Calculated properties

When monoclinic GaN₄PZn₂ (space group Pc) is calculated with r2SCANh, the calculated band gap is 3.9 eV. When rhombohedral RbAgBi₂Se₄ (rubidium silver bismuth selenide) (space group R3m) is calculated with r2SCAN+rVV10, the calculated band gap is 0.4 eV.